Simulation summary

According to DFT-HSE06, WMoTl2SrO8 in R3m has a theoretical density of 6.346 g/cm3, an average nearest-neighbor distance of 1.960 Å, an a-axis lattice constant of 6.146 Å, a lattice constant c of 21.70 Å and an average distance from the Sr site to its 6 nearest neighbors of 2.612 Å. At the DFT-PBEsol level, ordered Pb2Se2.5S0.5 in C2/m shows a theoretical density of 7.483 g/cm3, an average nearest-neighbor distance of 2.779 Å, an a-axis lattice constant of 17.93 Å, a lattice constant b of 4.221 Å, a lattice constant c of 8.114 Å and a conventional unit-cell parameter β of 114.8 deg. According to rev-vdW-DF2, TlHO in P-1 has a theoretical density of 7.155 g/cm3, an average nearest-neighbor distance of 1.746 Å, an a-axis lattice constant of 3.585 Å, a lattice constant b of 3.597 Å, a lattice constant c of 9.211 Å and an average distance from the Tl site to its 3 nearest neighbors of 2.241 Å. Experimentally, TlHO (phase not stated) has a density of 7.44 g/cm³ (298 K). According to DFT-r2SCAN, Ga5AlN2Sb4 in P3m1 has a theoretical density of 5.367 g/cm3, an average nearest-neighbor distance of 2.328 Å, an a-axis lattice constant of 4.017 Å, a lattice constant c of 19.71 Å and an average distance from the Sb site to its 4 nearest neighbors of 2.585 Å.